Relaxed structures from a DFT study of one Ne atom in amorphous Al2SiO5

They can include metastable forms, forms that only their symmetry keeps from distorting, and reference structures, such as a clean host or a free molecule. Many lattices were held, and may come from another functional. Learned potentials proposed many of the starting structures, and made any amorphous part.

A cell of the film with one added Ne (28 Al, 1 Ne, 70 O and 14 Si atoms), relaxed in r2SCAN+rVV10:
113
Lattice="10.927 -0.2138 -0.2099 -0.2138 11.1289 -0.0588 -0.2099 -0.0588 11.3736" pbc="T T T"
O 1.298 4.735 -0.001
O 2.958 0.144 0.09
O 9.642 4.755 0.111
Al 5.75 8.321 0.058
O 3.81 4.412 0.234
Al 8.451 3.473 0.309
O 10.668 2.1 0.477
O 6.953 4.365 0.489
Si 3.156 9.841 0.683
Al 1.224 1.077 0.77
O 2.632 6.778 0.819
Al 5.35 3.755 0.943
Si 2.51 5.157 0.888
Si 1.213 7.615 0.869
O 1.683 9.139 0.884
Al 6.82 1.068 1.179
Al 6.599 6.084 1.199
O 8.294 2.033 1.422
Al 9.815 5.95 1.42
O 8.287 6.772 1.357
O 2.255 2.081 1.721
O 5.654 2.284 1.848
O 6.109 7.845 1.752
O 8.552 9.614 1.841
O 0.038 0.264 1.989
Al 9.958 1.626 2.014
O 6.192 10.866 2.125
O 0.525 6.893 2.211
O 3.706 9.916 2.203
O 5.419 5.11 2.269
Al 7.749 8.168 2.345
O 2.338 4.777 2.478
Si 9.763 10.241 2.64
O 9.46 4.89 2.747
Al 1.774 3.109 2.979
Si 4.959 10.421 3.043
O -0.014 2.979 3.246
O 9.352 0.529 3.491
Al 5.665 2.206 3.624
O 10.369 9.14 3.561
Al 1.735 6.269 3.664
O 4.644 0.713 3.834
Si 10.357 4.149 3.816
Al 4.933 5.333 3.985
O 7.956 7.645 3.975
O 7.225 1.903 4.246
O 5.324 9.377 4.242
O 3.471 6.322 4.348
O 1.876 10.486 4.292
O 2.459 2.402 4.422
O 4.842 3.524 4.486
O 0.792 5.061 4.477
Al 2.982 0.708 4.593
O 1.542 7.724 4.725
Si 8.312 0.861 4.775
Al 0.766 9.314 4.837
O 9.464 3.704 5.048
O 6.088 6.082 5.002
O 7.434 10.598 5.125
Si 7.395 6.958 5.294
Si 6.181 9.721 5.611
Al 3.634 2.846 5.664
Al 2.984 7.517 5.732
O 9.149 1.38 6.058
O 3.596 1.135 6.245
O 6.914 8.355 6.228
O 8.392 6.195 6.282
Si 9.747 2.861 6.386
O 0.234 9.574 6.472
O 5.212 10.324 6.69
O 3.311 3.952 6.845
O 2.809 9.074 6.756
O 0.383 2.978 6.961
O 3.151 6.559 7.136
Al 3.683 10.856 7.328
O 8.804 3.634 7.478
Si 1.341 9.366 7.593
Si 3.25 5.179 7.843
Al 8.679 5.679 7.91
Al 7.247 8.396 8.086
O 1.983 10.757 8.22
O 6.314 2.111 8.434
Al 1.183 3.184 8.47
O 5.902 7.438 8.493
O 7.266 10.085 8.527
O 8.736 7.516 8.565
Al 7.604 3.238 8.7
O 0.797 8.401 8.754
O 2.081 4.695 8.897
O 7.283 4.988 8.883
O 10.236 5.565 8.852
O 4.48 4.916 8.952
O 4.329 0.433 9.063
Al 10.383 7.328 9.228
O 2.523 2.317 9.286
Al 5.883 5.985 9.344
Si 5.488 1.42 9.621
O -0.173 3.109 9.556
Ne 3.023 7.229 9.672
Al 2.367 0.588 9.764
Al 3.505 3.663 9.932
O 8.395 2.62 10.128
Si 7.414 10.441 10.082
Al 9.999 1.478 10.229
Al 10.603 4.439 10.186
O 0.675 0.753 10.393
O 9.001 0.032 10.452
O 4.876 2.622 10.572
O 6.45 0.575 10.737
O 6.909 9.184 10.918
O 5.665 6.518 11.001
O -0.203 7.346 11.188
O 4.031 9.053 11.157

A cell of the film with one added Ne (28 Al, 1 Ne, 70 O and 14 Si atoms), relaxed in r2SCAN+rVV10:
113
Lattice="10.927 -0.2138 -0.2099 -0.2138 11.1289 -0.0588 -0.2099 -0.0588 11.3736" pbc="T T T"
O 1.257 4.684 -0.005
Al 5.711 8.308 0.021
O 2.979 0.173 0.088
O 9.615 4.726 0.123
O 3.8 4.411 0.178
Al 8.412 3.459 0.275
O 10.624 2.084 0.445
O 6.922 4.358 0.458
O 2.601 6.78 0.624
Si 3.142 9.839 0.636
Al 1.208 1.115 0.779
Si 2.498 5.164 0.813
Si 1.208 7.625 0.823
O 1.659 9.153 0.82
Al 5.32 3.757 0.921
Al 6.774 1.066 1.15
Al 6.582 6.08 1.167
O 8.264 6.774 1.314
O 8.25 2.026 1.389
Al 9.828 6.002 1.351
O 2.195 2.149 1.742
O 6.081 7.841 1.718
O 5.61 2.28 1.82
O 8.555 9.592 1.818
O 0.024 0.264 1.985
Al 9.912 1.609 1.978
O 6.161 10.863 2.101
O 5.407 5.108 2.247
O 0.585 6.91 2.193
O 3.69 9.881 2.161
Al 7.723 8.16 2.314
O 2.403 4.836 2.413
Si 9.748 10.236 2.632
O 9.509 5.025 2.76
Al 1.72 3.207 3.005
Si 4.925 10.413 3.015
O -0.098 2.979 3.198
O 9.301 0.523 3.453
Al 5.613 2.2 3.597
Al 1.763 6.267 3.623
O 10.347 9.162 3.588
O 4.595 0.704 3.8
Si 10.354 4.165 3.768
O 7.929 7.647 3.949
Al 4.921 5.327 3.963
O 7.184 1.916 4.209
O 5.307 9.378 4.215
O 0.904 4.915 4.337
O 1.875 10.445 4.332
O 2.405 2.4 4.41
O 3.476 6.335 4.352
O 4.796 3.52 4.463
Al 2.935 0.709 4.573
Si 8.274 0.877 4.737
O 1.512 7.682 4.73
Al 0.743 9.282 4.863
O 9.488 3.799 5.043
O 6.084 6.063 4.979
O 7.403 10.622 5.123
Si 7.376 6.961 5.273
Al 3.581 2.853 5.647
Si 6.153 9.728 5.588
Al 2.967 7.511 5.737
O 9.136 1.427 5.989
O 3.555 1.141 6.229
O 6.888 8.362 6.2
O 8.363 6.216 6.284
Si 9.737 2.896 6.35
O 0.21 9.485 6.509
Ne 0.289 6.145 6.674
O 5.172 10.326 6.66
O 3.262 3.99 6.804
O 2.787 9.066 6.76
O 0.37 2.997 6.934
O 3.129 6.594 7.176
Al 3.642 10.848 7.302
O 8.786 3.646 7.451
Si 1.328 9.32 7.63
Si 3.221 5.191 7.837
Al 8.649 5.681 7.909
Al 7.231 8.388 8.056
O 1.949 10.735 8.225
O 6.298 2.098 8.397
Al 1.166 3.182 8.447
O 5.891 7.425 8.462
O 7.231 10.076 8.5
O 8.721 7.519 8.559
Al 7.583 3.23 8.666
O 0.806 8.359 8.815
O 2.06 4.693 8.892
O 4.461 4.907 8.922
O 7.255 4.976 8.866
O 10.181 5.547 8.899
O 4.306 0.424 9.033
O 2.506 2.307 9.248
Al 5.858 5.978 9.319
Al 10.348 7.309 9.257
O -0.194 3.074 9.523
Si 5.469 1.407 9.584
Al 2.355 0.584 9.757
Al 3.498 3.645 9.895
O 8.378 2.614 10.094
Si 7.384 10.429 10.055
Al 9.984 1.446 10.202
Al 10.558 4.38 10.19
O 8.98 0.009 10.413
O 0.673 0.743 10.404
O 4.861 2.607 10.537
O 6.428 0.566 10.707
O 6.873 9.18 10.898
O 5.636 6.508 10.973
O 3.981 9.018 11.09
O -0.3 7.338 11.244

A cell of the film with one added Ne (28 Al, 1 Ne, 70 O and 14 Si atoms), relaxed in r2SCAN+rVV10:
113
Lattice="10.927 -0.2138 -0.2099 -0.2138 11.1289 -0.0588 -0.2099 -0.0588 11.3736" pbc="T T T"
O 1.268 4.715 0.032
Al 5.759 8.324 0.027
O 3.043 0.195 0.112
O 9.631 4.757 0.115
O 3.813 4.408 0.198
Al 8.439 3.487 0.293
O 10.665 2.1 0.48
O 6.946 4.377 0.51
O 2.647 6.792 0.63
Si 3.195 9.853 0.639
Al 1.243 1.126 0.813
Si 2.523 5.179 0.838
Si 1.263 7.648 0.834
O 1.703 9.177 0.789
Al 5.336 3.786 0.958
Al 6.809 1.097 1.176
Al 6.603 6.104 1.191
Al 9.89 6.042 1.335
O 8.287 2.061 1.423
O 8.299 6.771 1.357
O 6.121 7.866 1.729
O 2.251 2.155 1.754
O 8.588 9.603 1.849
O 5.642 2.309 1.853
O 0.058 0.283 2.028
Al 9.951 1.64 2.017
O 6.184 10.887 2.11
O 5.373 5.164 2.249
O 0.652 6.973 2.221
O 3.729 9.862 2.172
Al 7.759 8.167 2.344
O 2.416 4.851 2.439
Si 9.77 10.261 2.67
O 9.686 5.072 2.76
Al 1.78 3.205 3.018
Si 4.956 10.419 3.026
O -0.03 2.996 3.234
O 9.319 0.553 3.478
Al 5.612 2.196 3.627
Ne 7.451 4.286 3.576
Al 1.77 6.304 3.663
O 10.345 9.198 3.654
O 4.595 0.701 3.804
Si 10.452 4.191 3.807
Al 4.91 5.365 3.978
O 7.931 7.633 3.975
O 5.363 9.402 4.229
O 7.15 1.847 4.282
O 2.43 2.391 4.433
O 0.985 4.935 4.432
O 3.481 6.393 4.367
O 1.899 10.432 4.363
O 4.801 3.54 4.47
Al 2.955 0.7 4.605
Si 8.3 0.865 4.78
O 1.484 7.684 4.811
Al 0.746 9.298 4.919
O 6.055 6.098 5.026
O 9.548 3.814 5.056
O 7.489 10.588 5.178
Si 7.371 6.966 5.305
Si 6.197 9.737 5.612
Al 3.599 2.861 5.668
Al 2.965 7.527 5.778
O 9.167 1.448 6.012
O 6.909 8.363 6.235
O 3.584 1.148 6.253
O 8.371 6.207 6.295
Si 9.78 2.911 6.367
O 0.234 9.53 6.568
O 5.21 10.346 6.672
O 3.295 3.997 6.831
O 2.816 9.083 6.796
O 0.409 3.002 6.959
O 3.13 6.601 7.209
Al 3.683 10.861 7.331
O 8.827 3.662 7.468
Si 1.363 9.344 7.673
Si 3.246 5.199 7.863
Al 8.69 5.689 7.918
Al 7.266 8.403 8.087
O 1.994 10.752 8.266
O 6.344 2.109 8.415
Al 1.204 3.186 8.473
O 5.923 7.446 8.498
O 7.276 10.094 8.522
O 8.757 7.524 8.577
Al 7.626 3.242 8.685
O 2.095 4.695 8.927
O 4.495 4.921 8.942
O 7.296 4.989 8.886
O 10.24 5.562 8.885
O 0.844 8.376 8.855
O 4.355 0.438 9.055
O 2.547 2.315 9.27
Al 5.894 5.989 9.337
Al 10.385 7.318 9.276
O -0.157 3.084 9.549
Si 5.516 1.423 9.606
Al 2.4 0.6 9.791
Al 3.539 3.653 9.914
O 8.412 2.629 10.119
Si 7.428 10.447 10.078
Al 10.026 1.462 10.236
Al 10.591 4.4 10.198
O 9.025 0.025 10.441
O 0.717 0.757 10.441
O 4.907 2.625 10.556
O 6.474 0.584 10.732
O 6.928 9.19 10.913
O 5.675 6.52 10.99
O 4.034 9.038 11.09
O -0.268 7.337 11.277

A cell of the film with one added Ne (28 Al, 1 Ne, 70 O and 14 Si atoms), relaxed in r2SCAN+rVV10:
113
Lattice="11.0109 -0.311 -0.2286 -0.3067 11.0118 0.2055 -0.2306 0.2105 10.8225" pbc="T T T"
Si 9.357 2.611 0.054
O 7.951 6.245 0.05
O 1.314 3.651 0.322
O 9.724 4.282 0.302
O 7.814 2.183 0.379
O 1.609 0.861 0.623
Al 2.599 6.565 0.584
O 0.906 9.424 0.734
Al 0.002 7.927 0.752
O 10.364 1.852 0.986
O 5.51 1.014 1.135
Al 4.085 9.528 1.157
Al 0.34 4.798 1.326
O 0.949 6.444 1.297
O 3.572 7.856 1.268
O 3.427 5.249 1.458
Si 7.145 1.319 1.581
O 6.128 6.597 1.613
Al 1.102 2.279 1.654
O 9.708 7.586 1.697
O 7.391 10.786 1.729
Al 8.006 6.772 1.849
Si 1.298 10.526 1.928
O 3.01 2.573 2.105
O 3.029 10.633 2.08
Al 4.116 1.206 2.27
O 5.415 9.082 2.254
Si 3.7 4.052 2.51
Al 4.805 7.347 2.481
O 5.247 3.703 2.678
O 0.722 3.871 2.739
Si 6.863 9.665 2.771
O 1.063 0.82 2.875
O 7.813 8.354 2.901
O 7.263 2.005 2.993
O 8.288 5.573 3.088
Al 9.642 8.618 3.17
O 0.973 9.377 3.151
O 9.586 10.291 3.586
Si 10.859 0.466 3.832
O 4.889 1.138 3.808
O 10.247 1.925 3.941
Al 6.1 2.881 3.977
O 3.098 4.405 4.01
O 4.167 7.048 4.017
O 6.546 10.307 4.179
Al 0.207 3.638 4.413
Si 8.517 4.973 4.531
O 10.368 7.784 4.535
Al 1.109 8.445 4.573
Si 5.591 -0.042 4.734
O 10.177 4.696 4.69
Al 3.025 6.017 4.751
O 1.427 6.723 4.802
O 7.414 3.879 4.986
O 4.22 9.826 5.265
O 5.077 3.269 5.412
O 0.573 0.564 5.541
Al 10.704 6.305 5.497
O 1.43 3.373 5.683
Ne 8.233 9.323 5.747
Al 3.33 3.55 5.81
O 8.636 6.111 5.769
O 6.242 0.795 5.906
O 1.678 9.201 6.092
O 3.45 5.376 6.345
Al 6.263 3.761 6.63
Al 3.404 9.091 6.567
O 3.079 2.011 6.814
O 10.189 2.206 6.811
O 6.303 5.646 6.792
Al 0.949 2.096 6.907
Al 0.492 10.277 6.931
Si 7.788 6.257 7.187
O 0.172 7.118 7.268
O 7.412 2.599 7.415
Al 4.645 6.056 7.508
Al 6.659 0.7 7.557
O 4.21 7.844 7.586
O 10.064 9.626 7.575
O 7.6 7.734 7.658
O 1.59 0.429 7.831
Si 8.965 2.159 7.813
O 4.908 3.99 7.847
Si 3.446 0.871 7.933
O 3.449 10.247 7.911
O 8.493 0.537 7.98
O 6.104 10.007 8.235
O 8.41 5.323 8.335
O 5.143 1.236 8.389
O 1.102 2.654 8.752
Si 9.339 10.392 8.794
Al 0.563 6.872 8.9
Al 7.14 8.774 8.917
Al 4.634 9.293 8.969
O 0.257 5.159 9.104
O 9.266 2.76 9.277
O 2.834 4.498 9.298
O 10.61 0.296 9.412
Si 4.415 4.163 9.371
O 3.062 1.183 9.53
Si 1.299 4.048 9.526
O 5.025 5.713 9.528
Al 1.254 1.045 9.65
O 8.475 9.431 9.738
O 10.242 7.073 9.825
O 2.02 7.259 9.784
Al 9.036 5.773 9.886
O 5.764 8.172 9.873
Al 4.741 1.284 10.164
O 4.842 3.059 10.394
O 4.344 10.339 10.445
Al 5.972 6.65 10.677

A cell of the film with one added Ne (28 Al, 1 Ne, 70 O and 14 Si atoms), relaxed in r2SCAN+rVV10:
113
Lattice="11.0109 -0.311 -0.2286 -0.3067 11.0118 0.2055 -0.2306 0.2105 10.8225" pbc="T T T"
Si 9.356 2.643 0.072
O 7.975 6.273 0.111
O 1.333 3.649 0.291
O 9.743 4.31 0.295
O 7.819 2.21 0.42
O 1.594 0.851 0.611
Al 2.681 6.533 0.556
Al 0.05 7.912 0.745
O 0.945 9.414 0.717
O 10.374 1.865 0.973
O 5.518 1.004 1.136
Al 4.118 9.516 1.175
Al 0.379 4.81 1.298
O 1.004 6.446 1.27
O 3.637 7.832 1.272
O 3.377 5.228 1.539
Si 7.144 1.326 1.606
Al 1.114 2.281 1.629
O 6.198 6.682 1.726
O 9.762 7.584 1.705
O 7.396 10.795 1.776
Al 8.061 6.791 1.897
Si 1.309 10.523 1.911
O 3.025 2.542 2.083
O 3.038 10.623 2.07
Al 4.134 1.187 2.273
O 5.421 9.115 2.325
Si 3.702 4.01 2.522
Al 4.828 7.37 2.549
O 5.246 3.679 2.738
O 0.743 3.87 2.711
Si 6.896 9.669 2.826
O 1.094 0.826 2.865
O 7.87 8.375 2.926
O 7.25 1.989 3.032
O 8.328 5.544 3.087
O 0.961 9.376 3.137
Al 9.699 8.64 3.155
O 9.609 10.31 3.54
Si 10.88 0.477 3.802
O 4.894 1.125 3.823
O 10.253 1.929 3.909
Al 6.096 2.854 4.045
O 3.077 4.325 4.021
O 4.135 7.025 4.054
O 6.579 10.263 4.261
Al 0.222 3.629 4.381
Si 8.552 4.936 4.524
O 10.374 7.813 4.551
Al 1.113 8.435 4.556
O 10.207 4.673 4.683
Al 2.969 5.963 4.699
Si 5.601 -0.054 4.755
O 1.397 6.705 4.765
O 7.435 3.867 5.007
O 4.215 9.825 5.266
Ne 8.767 0.121 5.528
O 0.577 0.568 5.517
O 5.082 3.288 5.51
Al 10.692 6.31 5.496
O 1.405 3.328 5.677
O 8.707 6.09 5.748
Al 3.288 3.498 5.774
O 6.214 0.828 5.914
O 1.671 9.198 6.068
O 3.387 5.311 6.29
O 6.321 5.756 6.589
Al 3.388 9.077 6.551
Al 6.298 3.845 6.669
O 3.082 2.007 6.834
O 10.147 2.185 6.83
Al 0.902 2.069 6.905
Al 0.459 10.261 6.894
Si 7.779 6.367 7.086
Al 4.639 6.063 7.262
O 0.193 7.132 7.26
O 7.387 2.634 7.444
O 7.612 7.891 7.395
O 4.199 7.796 7.513
O 9.992 9.675 7.496
Al 6.622 0.714 7.568
O 1.566 0.402 7.803
Si 8.933 2.17 7.845
Si 3.416 0.835 7.93
O 3.427 10.203 7.92
O 5.08 4.373 8.018
O 8.435 0.565 8.063
O 6.065 10.011 8.203
O 8.287 5.49 8.34
O 5.105 1.232 8.38
O 1.072 2.61 8.75
Al 7.129 8.755 8.785
Si 9.3 10.382 8.77
Al 0.583 6.852 8.891
Al 4.633 9.264 8.967
O 0.247 5.138 9.059
O 2.814 4.455 9.193
O 9.243 2.807 9.289
O 10.587 0.242 9.415
O 3.032 1.083 9.534
Si 1.29 4.024 9.486
Si 4.395 4.266 9.511
Al 1.229 1.002 9.643
O 8.447 9.368 9.666
O 10.266 7.068 9.817
O 2.045 7.242 9.768
O 5.795 8.084 9.753
Al 9.014 5.814 9.892
Al 4.713 1.25 10.158
O 4.822 5.669 10.161
O 4.768 2.996 10.35
O 4.389 10.298 10.454
Al 5.998 6.697 10.8

A cell of the film with one added Ne (28 Al, 1 Ne, 70 O and 14 Si atoms), relaxed in r2SCAN+rVV10:
113
Lattice="11.0109 -0.311 -0.2286 -0.3067 11.0118 0.2055 -0.2306 0.2105 10.8225" pbc="T T T"
Si 9.339 2.65 0.054
O 7.982 6.296 0.12
O 1.329 3.627 0.289
O 9.735 4.313 0.275
O 7.802 2.21 0.403
O 1.555 0.828 0.604
Al 2.698 6.523 0.56
O 1.015 9.372 0.723
Al 0.077 7.894 0.764
O 10.354 1.882 0.965
Ne 9.632 10.252 0.995
O 5.497 1.018 1.139
Al 4.107 9.517 1.198
Al 0.375 4.793 1.287
O 1.019 6.423 1.27
O 3.648 7.825 1.289
O 3.378 5.205 1.531
Si 7.122 1.349 1.603
Al 1.091 2.266 1.63
O 6.206 6.699 1.736
O 9.787 7.571 1.727
O 7.353 10.815 1.793
Al 8.077 6.802 1.905
Si 1.299 10.511 1.91
O 3.001 2.521 2.098
O 3.02 10.622 2.1
Al 4.132 1.185 2.294
O 5.411 9.133 2.368
Si 3.689 3.993 2.522
Al 4.842 7.38 2.569
O 5.228 3.644 2.739
O 0.732 3.86 2.708
Si 6.9 9.68 2.849
O 1.036 0.81 2.857
O 7.888 8.395 2.905
O 7.257 2.016 3.023
O 8.317 5.548 3.094
O 0.889 9.375 3.14
Al 9.719 8.65 3.181
O 9.57 10.293 3.7
Si 10.854 0.485 3.838
O 4.921 1.109 3.827
O 10.231 1.939 3.92
O 3.075 4.324 4.019
Al 6.096 2.845 4.055
O 4.14 7.028 4.068
O 6.635 10.26 4.301
Al 0.217 3.632 4.38
Si 8.549 4.934 4.527
O 10.375 7.789 4.564
Al 1.105 8.418 4.554
O 10.205 4.673 4.682
Al 2.972 5.959 4.7
Si 5.645 -0.052 4.768
O 1.401 6.695 4.76
O 7.431 3.865 5.012
O 4.261 9.833 5.296
O 0.618 0.619 5.525
O 5.076 3.287 5.513
Al 10.695 6.298 5.509
O 1.406 3.345 5.673
Al 3.284 3.502 5.776
O 8.71 6.08 5.758
O 6.267 0.862 5.9
O 1.691 9.209 6.039
O 3.385 5.309 6.291
O 6.316 5.75 6.577
Al 3.402 9.077 6.553
Al 6.293 3.848 6.668
O 3.075 2.011 6.835
O 10.152 2.207 6.806
Al 0.91 2.079 6.894
Al 0.484 10.276 6.862
Si 7.765 6.376 7.076
Al 4.638 6.065 7.257
O 0.22 7.123 7.264
O 7.568 7.904 7.348
O 9.985 9.674 7.391
O 7.384 2.651 7.456
O 4.2 7.792 7.514
Al 6.619 0.726 7.562
O 1.582 0.393 7.8
Si 8.935 2.172 7.815
Si 3.406 0.834 7.931
O 3.422 10.198 7.929
O 8.444 0.557 7.97
O 5.08 4.386 8.024
O 6.046 10.027 8.206
O 8.276 5.528 8.349
O 5.097 1.235 8.376
O 1.073 2.609 8.74
Al 7.11 8.758 8.749
Si 9.301 10.371 8.671
Al 0.6 6.849 8.9
Al 4.623 9.275 8.985
O 0.252 5.138 9.07
O 2.817 4.457 9.204
O 10.593 0.223 9.322
O 9.243 2.777 9.275
O 3.027 1.089 9.539
Si 1.293 4.019 9.487
Si 4.399 4.278 9.519
Al 1.225 0.997 9.629
O 8.459 9.362 9.58
O 10.283 7.074 9.825
O 2.064 7.237 9.774
O 5.797 8.094 9.752
Al 9.013 5.841 9.895
Al 4.705 1.258 10.159
O 4.829 5.676 10.179
O 4.774 3.003 10.347
O 4.379 10.302 10.475
Al 6.003 6.713 10.809

A cell of the film with one added Ne (28 Al, 1 Ne, 70 O and 14 Si atoms), relaxed in r2SCAN+rVV10:
113
Lattice="11.0109 -0.311 -0.2286 -0.3067 11.0118 0.2055 -0.2306 0.2105 10.8225" pbc="T T T"
Si 9.349 2.65 0.082
O 8.026 6.284 0.076
O 1.327 3.641 0.302
O 9.757 4.316 0.287
O 7.81 2.216 0.429
O 1.543 0.857 0.615
Al 2.722 6.511 0.57
Al 0.091 7.909 0.732
O 1.002 9.403 0.709
O 10.354 1.872 0.996
O 5.515 0.998 1.155
Al 4.127 9.508 1.217
Al 0.386 4.814 1.305
O 1.034 6.441 1.268
O 3.674 7.806 1.316
O 3.392 5.19 1.55
Si 7.145 1.322 1.615
Al 1.094 2.284 1.649
O 6.269 6.678 1.69
O 9.798 7.592 1.683
O 7.394 10.79 1.775
Al 8.12 6.797 1.875
Si 1.27 10.544 1.899
O 3.004 2.51 2.101
O 3.007 10.635 2.074
Al 4.15 1.186 2.311
O 5.436 9.103 2.378
Si 3.697 3.973 2.539
Al 4.916 7.314 2.546
O 0.74 3.875 2.72
O 5.227 3.583 2.755
Si 6.936 9.661 2.844
O 1.042 0.832 2.879
O 7.918 8.375 2.9
O 7.262 1.969 3.046
O 8.364 5.538 3.07
Al 9.761 8.681 3.136
O 0.762 9.408 3.118
O 9.534 10.327 3.647
Si 10.827 0.502 3.832
Ne 3.071 8.877 3.755
O 4.915 1.053 3.856
O 10.225 1.964 3.93
O 3.067 4.286 4.034
Al 6.123 2.824 4.082
O 4.344 6.813 4.055
O 6.66 10.241 4.295
Al 0.232 3.639 4.393
Si 8.569 4.943 4.516
Al 1.088 8.46 4.549
O 10.374 7.797 4.55
O 10.233 4.694 4.689
Al 3.025 5.939 4.691
O 1.481 6.755 4.726
Si 5.71 -0.051 4.808
O 7.45 3.875 5.008
O 0.565 0.61 5.533
O 5.089 3.277 5.528
Al 10.708 6.316 5.501
O 4.379 9.849 5.49
O 1.405 3.334 5.695
O 8.717 6.097 5.741
Al 3.29 3.485 5.789
O 6.377 0.908 5.882
O 1.69 9.255 6.036
O 3.382 5.293 6.3
O 6.326 5.75 6.594
Al 3.381 9.079 6.623
Al 6.303 3.853 6.681
O 3.081 1.99 6.844
O 10.14 2.209 6.829
Al 0.89 2.079 6.91
Al 0.456 10.285 6.882
Si 7.783 6.373 7.073
O 0.272 7.132 7.245
Al 4.637 6.056 7.258
O 7.6 7.897 7.368
O 7.385 2.668 7.49
O 4.178 7.769 7.536
O 9.977 9.682 7.452
Al 6.625 0.728 7.567
O 1.558 0.406 7.814
Si 8.93 2.183 7.847
O 8.44 0.568 8.018
Si 3.396 0.825 7.954
O 5.081 4.382 8.031
O 3.377 10.174 8.009
O 6.045 10.024 8.202
O 8.319 5.504 8.32
O 5.09 1.214 8.376
Si 9.292 10.381 8.734
O 1.068 2.612 8.756
Al 7.119 8.761 8.754
Al 0.637 6.853 8.887
Al 4.633 9.272 9.01
O 0.263 5.146 9.066
O 2.823 4.447 9.224
O 9.255 2.789 9.302
O 10.582 0.223 9.396
Si 1.295 4.022 9.5
Si 4.408 4.264 9.529
Al 1.216 1.004 9.646
O 3.023 1.085 9.56
O 8.438 9.372 9.632
O 5.805 8.081 9.743
O 10.312 7.08 9.795
O 2.091 7.234 9.784
Al 9.063 5.819 9.864
Al 4.71 1.24 10.173
O 4.843 5.656 10.196
O 4.789 2.984 10.347
O 4.402 10.296 10.497
Al 6.05 6.687 10.771

A cell of the film with one added Ne (28 Al, 1 Ne, 70 O and 14 Si atoms), relaxed in r2SCAN+rVV10:
113
Lattice="11.0109 -0.311 -0.2286 -0.3067 11.0118 0.2055 -0.2306 0.2105 10.8225" pbc="T T T"
Si 9.341 2.623 0.053
O 7.934 6.255 0.061
O 1.294 3.651 0.318
O 9.712 4.293 0.307
O 7.795 2.195 0.369
O 1.583 0.863 0.618
Al 2.596 6.572 0.574
O 0.902 9.424 0.73
Al -0.002 7.93 0.757
O 10.341 1.855 0.984
O 5.491 1.021 1.131
O 3.578 7.87 1.237
Al 4.083 9.547 1.16
Al 0.333 4.806 1.324
O 0.949 6.45 1.297
O 3.413 5.25 1.45
Si 7.126 1.336 1.575
Al 1.08 2.281 1.649
O 6.109 6.624 1.615
O 9.706 7.585 1.701
O 7.372 10.804 1.737
Al 7.993 6.789 1.851
Si 1.278 10.529 1.924
O 2.991 2.572 2.104
O 3.008 10.638 2.083
Al 4.103 1.21 2.272
O 5.395 9.112 2.291
Si 3.68 4.054 2.506
Al 4.78 7.367 2.479
O 5.225 3.703 2.678
O 0.709 3.873 2.734
Si 6.861 9.685 2.789
O 1.035 0.819 2.869
O 7.813 8.377 2.876
O 7.252 2.026 2.984
O 8.255 5.588 3.093
O 0.928 9.377 3.147
Al 9.64 8.632 3.169
O 9.56 10.295 3.629
Si 10.84 0.478 3.837
O 4.901 1.13 3.798
O 10.229 1.937 3.938
Al 6.081 2.882 3.979
O 3.076 4.406 4.005
O 4.066 7.075 3.981
O 6.591 10.31 4.221
Al 0.193 3.647 4.409
Si 8.498 4.968 4.526
O 10.338 7.792 4.544
Al 1.082 8.437 4.569
Si 5.61 -0.035 4.74
O 10.156 4.697 4.676
Al 2.977 6.015 4.744
O 1.378 6.712 4.806
O 7.389 3.883 4.984
Ne 6.397 7.794 5.148
O 4.237 9.837 5.274
O 5.053 3.277 5.412
O 0.581 0.594 5.534
Al 10.666 6.309 5.504
O 1.412 3.388 5.685
Al 3.311 3.557 5.814
O 8.63 6.091 5.775
O 6.237 0.835 5.902
O 1.666 9.211 6.074
O 3.432 5.388 6.335
Al 6.24 3.772 6.63
Al 3.391 9.098 6.556
O 3.051 2.014 6.814
O 10.169 2.215 6.809
O 6.291 5.649 6.812
Al 0.931 2.1 6.9
Al 0.467 10.285 6.909
Si 7.779 6.272 7.185
O 0.148 7.134 7.27
O 7.393 2.628 7.425
Al 4.622 6.059 7.508
O 9.993 9.67 7.489
Al 6.637 0.717 7.556
O 4.194 7.848 7.575
O 7.612 7.774 7.586
O 1.57 0.418 7.828
Si 8.945 2.179 7.812
O 4.877 4.001 7.844
Si 3.42 0.869 7.93
O 3.43 10.247 7.908
O 8.461 0.562 7.985
O 6.08 10.018 8.21
O 5.118 1.244 8.383
O 8.39 5.358 8.352
O 1.083 2.649 8.75
Si 9.308 10.401 8.754
Al 0.547 6.872 8.898
Al 7.125 8.779 8.866
Al 4.621 9.299 8.961
O 0.238 5.16 9.096
O 9.258 2.773 9.277
O 2.811 4.501 9.296
O 10.593 0.275 9.389
Si 4.392 4.171 9.372
O 3.041 1.174 9.53
Si 1.277 4.046 9.521
O 5.004 5.718 9.536
Al 1.232 1.037 9.644
O 8.457 9.428 9.696
O 10.234 7.079 9.83
O 2.008 7.258 9.774
O 5.763 8.171 9.839
Al 9.021 5.79 9.901
Al 4.722 1.29 10.158
O 4.82 3.062 10.389
O 4.346 10.345 10.443
Al 5.956 6.664 10.677
